We ran rev-vdW-DF2 on BMe3 adsorbed on bare W(110) (coverage 0.88 per nm², intact) and found that its shortest bond from adsorbate B to surface W is 2.46 Å.